DFT results

When RbICl(100) in P1̄ (9.1 Å slab) is calculated with DFT-HSE06, the ionization energy is 6.07 eV. When Sc₂CF₂ in R3̄m is calculated with SevenNet-l3i5+D3(BJ) (machine-learned potential), the ΔEf is -2.46 eV per atom. We ran r2SCAN+SOC on In2AlGa3P4As2 in C2 and found that its effective mass of electrons is 0.11 m_e. We ran DFT-HSE06 on PtSnS₄ in C2/m and found that its theoretical band gap is 1.79 eV. When Ti6PtTe2 in P-62m is calculated with DFT-r2SCAN, the length of lattice vector a is 7.251 Å and the c-axis length is 3.572 Å. When Ir₅Ti(010) in Cmmm (11.6 Å slab) is calculated with r2SCAN+SOC, the vacuum work function is 5.07 eV. We ran mBEEF on Nb5V2CN6 in P3m1 and found that its electronic density of states near the Fermi level (within about 0.4 eV) is 0.301 states/eV per atom. When vanadium on the Ge site in Ti₅Ge₃ in P6₃/mcm (substituted fraction x = 1/12) is calculated with DFT-r2SCAN, the electronic density of states near the Fermi level (within about 0.4 eV) is 0.744 states/eV per atom. When Li4SeO5 in C2/c is calculated with DFT-PBEsol, the theoretical direct band gap is 2.723 eV. We ran DFT-r2SCAN on ZnBeS₂(010) in Pmc2₁ (12.5 Å slab) and found that its theoretical direct band gap is 3.709 eV. When the (11-20) surface of Rb2YScS4 in P-3m1 (9.8 Å film) is calculated with DFT-PBEsol, the electron affinity χ is 2.47 eV. We ran DFT-HSE06 on Ni₂PdFeMn₂(110) in P4mm (7.7 Å slab) and found that its theoretical band gap is 0.00 eV. We ran DFT-PBEsol on PtCaSiGe₂ in I4mm and found that its compression modulus is 99 GPa. We ran DFT (LDA) on Rh substituting for Zn in InGaZnO4 in R3m (1 in 7) (remark: doubtful: it includes the strain energy of another functional's geometry) and found that its substitutional energy is 4.27 eV. When Al substituting for Cu in Ba2CuZnO4 in P4/mmm (1 in 4) is calculated with DFT-r2SCAN, the length of lattice vector a is 3.921 Å, the c-axis length is 9.087 Å, the average distance from the dopant site to its 4 nearest neighbors is 1.866 Å and the lattice volume change on a per-atom basis is -0.115 %. When Tl_Sn× in SnCu₂Tl₂Se₄ in Fmm2 (36-atom supercell, referenced to the pure elements) is calculated with r2SCAN+rVV10 (remark: doubtful: it includes the strain energy of another functional's geometry), the ΔEf is 0.79 eV.